Formula  Symmetry  Functional  E_vac − E_VBM [eV]
LaY3Rh3PtSbTe3(120) surface  Amm2, #38  r²SCAN  3.66